hydroxylated w-ZnO(0001) with a bridging OH coverage of 5.6 nm⁻², N atom (in C2H7InNO; bonded to 2 C and In, and to Zn of the surface) of the adsorbed product of the step O-In(NMe2)2* + H2O → O-In(NMe2)(OH)* + HNMe2 (earlier: In(NMe2)3 monomer binds at O-H and loses NMe2 as HNMe2), coverage 0.92 per nm²
functional: PBEsol ΔSCF on r2SCAN+rVV10 geometries
remark: not checked against measurements; the slab has an unscreened polarization field; the product may have lower forms
core-level N 1s binding-energy shift (relative to N bonded to 2 C and In in gaseous In(NMe2)3): -1.62 eV

dissociative (e,2e) reaction of gas-phase TiF$_4$(OH$_2$) leading to neutral TiF$_3$(OH$_2$) and the F⁺ ion
functional: CCSD(T)//ωB97X-D3(BJ)
remark: not checked against measurements; some of this molecule's thresholds have a large triples correction
0 K thermochemical limit for the reaction: 22.84 eV

amorphous InGaZnO4, O atom (neighbours Zn at 1.89 Å (which has 4 O), Zn at 1.94 Å (3 O), In at 2.05 Å (4 O), Zn at 2.33 Å (5 O); 3.89 Å from the defect) at an O vacancy with one H 2.7 Å away (charge -1; as H on metal; the missing O was bonded to 1 In and 3 Zn; the metals nearest to the vacant site are In at 1.4 Å, Zn at 2.2 Å, Zn at 2.4 Å, Zn at 3.0 Å and In at 3.2 Å)
functional: LAK ΔSCF on r2SCAN geometries
remark: not checked against measurements; a learned potential made the glass; metals trap two of the electrons, and in HSE06 such forms are almost never as stable as charge +1; includes a lasting rearrangement of the glass; without the cell's charged background, about 0.2 eV higher per unit of positive charge
E$_B$(O 1s) − ⟨E$_B$(O 1s, defect-free film)⟩: -0.86 eV

tetragonal (P42/nmc) Hf0.5Zr0.5O2 with Ca on 6.25% of the cation sites and compensating vacancies on 3.12% of the O sites, clamped to the polar phase's (111) plane at 0% biaxial strain, in its own lowest orientation, one quasi-random Hf15Zr15Ca2O62 cell
functional: r2SCAN+rVV10
remark: the tetragonal cell is distorted, and is tetragonal only on average
average bond distance of Zr to its bonded neighbors: 2.161 Å

isolated Re adatom on Al(111)
functional: RPBE
remark: the same calculation in r2SCAN+rVV10 missed its lab check on metal adatoms; the adatom is metastable, as it's lower once it enters or rearranges the surface; functionals disagree on its spin
E$_b$ of the adatom relative to the free atom (negative = bound): -3.848 eV

interstitial Pt inside the layer in free-standing monolayer 2H-MoTe2
functional: r2SCAN+rVV10
remark: not checked against measurements
formation energy for charge state q = 0, with μ_Pt from face-centered cubic Pt: 1.94 eV

α-Ga$_2$O$_3$ (R-3c) with W at 3.12% of the Ga positions and a dopant density of 1.3 × 10²¹ /cm³, periodic array of neutral dopants, at the undoped r2SCAN lattice, site symmetry 3, no spin-orbit coupling
functional: LAK on r2SCAN geometries
remark: not checked against measurements
electron–dopant coupling strength (RMS matrix element × cell volume, Δk = 0.70 Å⁻¹, 1.31 eV from the CB edge): 40 eV Å³

surface reaction CH$_3$CH$_2$I* → CH$_2$CH$_2$I* + H* on the (111) face of rhodium at an initial methylcyclopentadienyl (MeCp) coverage of 1.9 nm⁻², 1.57 nm² cell
functional: optB88-vdW//rev-vdW-DF2
remark: the same calculation in rev-vdW-DF2 missed its lab check on clean surfaces' barriers; only an estimate, as no saddle converged; a reactant or product has no intact minimum; the clean surface's cell may differ in width; further bonds break past the saddle
transition-state destabilization relative to the clean surface, both energies referenced to the gas (positive = less stable): 0.99 eV

fluorinated α-Al$_2$O$_3$(0001) with 10.2×10¹⁴ F/cm², ligand transfer F* + Ga(NMe2)3 → NMe2* + GaF(NMe2)2, which hands NMe2 to a top Al atom (originally bonded to 2 O and 2 F), 1.37 nm² cell
functional: rev-vdW-DF2//r2SCAN+rVV10
remark: r2SCAN+rVV10 missed its lab check on barriers; a higher saddle may lie on the way; a lower path may exist; the saddle may be that of another motion; the starting site has a lower form
intrinsic activation energy (relative to the adsorbed reactant): 1.46 eV
E$_{TS}$ relative to the separated reactants: -0.45 eV
reverse activation energy from the adsorbed products: 1.07 eV
overall barrier including desorption (largest rise from any state to a later one): 1.97 eV

post-reaction complex of the gas-phase protolysis Pt(CH$_3$O)$_2$F$_4$ + CH$_3$OH → Pt(CH$_3$O)$_3$F$_3$ + HF, triplet
functional: r2SCAN-D4//ωB97X-D3(BJ)
remark: not checked against measurements; strong spin-orbit coupling is left out
relative enthalpy at 298 K (vs. separated reactants): -73.0 kJ mol⁻¹

amorphous indium zinc oxide with an atomic In:Zn ratio of 1:1, O atom (of a hydroxyl; neighbours Zn at 2.06 Å (which has 5 O), Zn at 2.14 Å (6 O), In at 2.18 Å (6 O); H at 0.972 Å; 0.97 Å from the defect) at interstitial H (charge +1; as a hydroxyl; nearest metals Zn at 2.5 Å, Zn at 2.5 Å, Zn at 2.5 Å, In at 2.7 Å and In at 2.8 Å)
functional: HSE06 ΔSCF on r2SCAN geometries
remark: a learned potential made the glass; includes a lasting rearrangement of the glass; without the cell's charged background, about 0.2 eV higher per unit of positive charge
E$_B$(O 1s) − ⟨E$_B$(O 1s, defect-free film)⟩: 1.68 eV

Si-Ge bond breaking by H2O, with assistance from H$_3$PO$_4$, in the water-solvated SiH$_2$(OH)-GeH$_3$ cluster model of SiGe, 3 further explicit waters, etchant at 1 mol/L, direct path with no adduct
functional: ωB97M-V/SMD//B3LYP-D4
remark: this method missed its lab check; the change with temperature is unreliable; ωB97M-V's barriers for Ge and SiGe are far above those from measured etch rates
ΔG‡ at 80 °C (maximum rise in G from the reactants or any prior minimum): 108.5 kJ mol⁻¹
log10 of the per-bond transition state theory rate in s⁻¹ at 80 °C in 1 M etchant: -3.2
ΔG‡ at 160 °C (maximum rise in G from the reactants or any prior minimum): 123.7 kJ mol⁻¹
log10 of the per-bond transition state theory rate in s⁻¹ at 160 °C in 1 M etchant: -2.0

layered hexagonal (held flat) AlN with Zn on 16.7% of the cation sites and Si on 16.7% of the cation sites, clamped to the wurtzite phase's (0001) plane at -1% biaxial strain, one quasi-random Al32Zn8Si8N48 cell
functional: r2SCAN+rVV10
volume per cation site: 19.41 Å³
c/a axial ratio: 1.554
mean biaxial stress (tension positive): -30.2 GPa

(101)-oriented alpha-cristobalite SiO$_2$ with 4.9 Q3 Si-OH surface sites per nm², band of the bend of OH bonded to Al and Si (one mode per cell) at the reacting site before the step Al-O-H* + HfCl4 → Al-O-HfCl3* + HCl (earlier: AlMe3 monomer binds at O-H and loses Me as CH4, then H2O replaces the grafted group's Me with OH, releasing CH4 (twice)), 1.6 nm² cell
functional: PBEsol
remark: not checked against measurements
absolute IR intensity A per cell (E-field perpendicular to the surface): 120 km/mol

MoCl5 adsorbed on bare θ-TaN(0001), ending in Ta, coverage 1.12 per nm², reacted: split into MoCl2 (on Ta) and 3 × Cl (on Ta), 3 Mo-Cl bonds opened
functional: r2SCAN+rVV10
remark: the surface is metastable, as it has a lower form
Σq_Bader over the original adsorbate atoms: -3.06 e
Φ(with adsorbate) − Φ(without adsorbate): -0.29 eV
size of the Hirshfeld-partitioned spin moment on the adsorbed species: 0.00 μ_B

gas-phase reaction WO(CH$_3$O)Cl$_3$ + CH$_3$OH → WO(CH$_3$O)$_2$Cl$_2$ + HCl
functional: PBE0-D3(BJ)//ωB97X-D3(BJ)
remark: the same calculation in ωB97M-V missed its lab check on activation energies
enthalpic barrier at 298 K from infinitely separated reactants along the singlet reaction path: -12.3 kJ mol⁻¹

AlRu (space group Pm$\bar{3}$m, cubic), C-H interstitial pair, CsCl type structure, 108-site supercell, 2.37 Å apart, sharing 2 host neighbours, C beside 2 Al and 4 Ru, H beside 2 Ru and 2 Al
functional: RPBE on rescaled r2SCAN geometries
remark: not checked against measurements
binding energy E$_b$ (positive values indicate an attractive interaction): -0.024 eV

amorphous gallium zinc oxide with an atomic Ga:Zn ratio of 5:1, Ga atom (bonded to 4 O; 3.97 Å from the defect) at interstitial H (charge -1; as H on metal; nearest metals Ga at 1.6 Å, Ga at 2.7 Å, Ga at 3.2 Å, Ga at 3.2 Å and Zn at 3.4 Å)
functional: r²SCAN
remark: not checked against measurements; a learned potential made the glass; usually not the lowest form at this charge; includes a lasting rearrangement of the glass; without the cell's charged background, about 0.2 eV higher per unit of positive charge; with the core hole its sign may differ
initial-state Ga 1s core-level shift (CLS) from the mean Ga binding energy in the defect-free film: -0.07 eV
defect-induced initial-state shift in the Ga 1s binding energy of the same atom: -0.13 eV

Ge_Al substitutional defect at the Σ5 (310)[001] symmetric tilt GB in CuAl$_2$ (θ), substituting on the most compressed Al site, one solute atom per 0.91 nm²
functional: r²SCAN
remark: not checked against measurements
solute segregation energy, referenced to a substitutional site in bulk CuAl$_2$ (negative values favour segregation): 0.18 eV

intralayer Si interstitial in free-standing monolayer WSi$_2$N$_4$
functional: r2SCAN+rVV10
remark: the same atoms are lower as another defect; such values missed their lab check
charge-state transition level (+/0) referenced to the VBM: 0.42 eV
charge-state transition level (+/0) under the CBM: 1.82 eV
(+1/0) charge transition level relative to the vacuum level: -4.80 eV
charge-state transition level (0/−) referenced to the VBM: 2.17 eV
charge-state transition level (0/−) under the CBM: 0.08 eV
(0/-1) charge transition level relative to the vacuum level: -3.05 eV

NH$_4$⁺-assisted cleavage by F⁻ of the Si–O bond in a Si(OSiH$_3$)(OH)F-OSiH$_3$ cluster representing SiO$_2$ in water, 3 further explicit waters, etchant at 1 mol/L, its parts already together, an alternative to the lowest path found, associative path
functional: r2SCAN-D4/SMD//B3LYP-D4
remark: this method missed its lab check
ΔG‡ at 25 °C (maximum rise in G from the reactants or any prior minimum): 57.8 kJ mol⁻¹

wurtzite GaN (space group P63mc), Be on Ga's site next to interstitial F, charge -1, spin 1/2, about Cs symmetry, nucleus: Ga with 4 N at 1.87 to 1.96 Å, 1.87 Å from the atom with the most spin
functional: HSE06
remark: the isotropic part lacks core polarization
⁶⁹Ga isotropic hyperfine coupling: -102 MHz
dipolar hyperfine coupling T(⁶⁹Ga) (A∥ = A$_{iso}$ + 2T): 1.41 MHz

reaction Co(acac)2* → Co(acac)* + acac* on Co/Si-terminated CoSi(100) precovered with 1.9 acac per nm², 1.56 nm² cell, acac: acetylacetonate
functional: r2SCAN+rVV10//rev-vdW-DF2
remark: the same calculation in rev-vdW-DF2 missed its lab check on clean surfaces' barriers; the energy of spin polarization is rev-vdW-DF2's; a lower path may have been missed; only an estimate, as no saddle converged; the slab's lower magnetic state isn't used; may be off by tenths of an eV, from the treatment of spin; may be bound too weakly, as this method favours another spin
transition-state energy relative to the adsorbed reactant: 2.74 eV

In-Ga-Zn oxide (amorphous, 1:4:1 metal atomic ratio), O atom (bonded to 1 In and 2 Ga at 1.88 to 2.17 Å), defect-free, quenched sample 7
functional: HSE06 on r2SCAN geometries
remark: such values missed their lab check; a learned potential made the glass
¹⁷O quadrupole coupling constant (C_Q): 5.60 MHz

monoclinic ZrO2 (space group P21/c), interstitial Zr, net spin 0 μB at charge 0 and 1 μB at charge -1, in a metastable form at charge 0
functional: DD-r2SCAN
remark: a lower electronic state was found; such values missed their lab check
vertical defect-to-conduction-band transition energy, initial charge -1: 1.47 eV

BN (space group F-43m), Ti on B's site, net spin 0 μB at charge +1 and 1 μB at charge 0
functional: r2SCAN + one-dimensional multiphonon theory with HSE06 coupling
remark: from an extrapolated curve; other routes probably dominate; such values missed their lab check badly, and real capture can be far faster
direct NMP electron capture cross section, 300 K, charge state +1: 3.8e-21 cm²

RuSi (space group Pm$\bar{3}$m, cubic), Na atom occupying a Ru lattice site, rich limits set by the pure elements or spontaneous vacancies, ignoring other compounds
functional: RPBE on r2SCAN geometries
remark: not checked against measurements
defect formation energy of dissolved Na, Ru-rich chemical potentials, bulk Na reference: 3.34 eV
defect formation energy of dissolved Na, Si-rich chemical potentials, bulk Na reference: 2.87 eV

Si(001)-2×1 surface with a single subsurface C atom beneath the reactive site, otherwise clean, reaction BH2* → BH* + H* (decomposition of an adsorbed fragment; the group's H moves to a surface Si atom that is three or more bonds from its site, and its B atom bonds to a surface Si atom that is two bonds from its site) at the two atoms of one dimer (Si-BH2 and Si-H), 2.36 nm² cell
functional: HSE06-D3(BJ)//r2SCAN+rVV10
remark: r2SCAN+rVV10 missed its lab check on barriers; a further reaction gives a lower product; may be too high, as neighbouring dimers tilt alike at a saddle; the surface rearranged as it relaxed
reverse barrier height E$_b$,rev: 1.09 eV

isolated Pd adatom on Ni(100)
functional: r2SCAN+rVV10
remark: this method missed its lab check on metal adatoms
E$_b$ of the adatom relative to the free atom (negative = bound): -4.307 eV

Nb5 cluster on Ag(111), lowest form found, unreacted with the surface
functional: r2SCAN+rVV10
remark: this method missed its lab check
energy gain per atom on clustering of isolated adatoms (positive if clustering is favorable): 2.20 eV
energy to remove one atom from the cluster as an isolated adatom: 2.52 eV
energy per atom relative to the bulk metal: 2.00 eV
per-atom atomization energy of the supported cluster, to free atoms and the bare surface: 4.76 eV
ΔE of fission into supported clusters of size 3 and 2: 2.70 eV

amorphous gallium zinc oxide with an atomic Ga:Zn ratio of 2:1, O atom (bonded to 3 Ga; to 4 Ga without the defect; 3.97 Å from the defect) at an O vacancy holding two H (charge +2; as one H on metal and a hydroxyl; the missing O was bonded to 2 Ga and 1 Zn; nearest metals Ga at 1.7 Å, Zn at 2.0 Å, Ga at 2.5 Å, Zn at 2.9 Å and Ga at 3.1 Å)
functional: r²SCAN
remark: such values missed their lab check; a learned potential made the glass; includes a lasting rearrangement of the glass
¹⁷O quadrupole coupling constant (C_Q): 5.51 MHz
η (EFG): 0.34

a 2-atom Re cluster on Pt(111), lowest form found, unreacted with the surface
functional: PBEsol
remark: the same calculation in r2SCAN+rVV10 missed its lab check
energy gain per atom on clustering of isolated adatoms (positive if clustering is favorable): 0.58 eV
energy to remove one atom from the cluster as an isolated adatom: 1.16 eV
energy per atom relative to the bulk metal: 2.42 eV
per-atom atomization energy of the supported cluster, to free atoms and the bare surface: 6.37 eV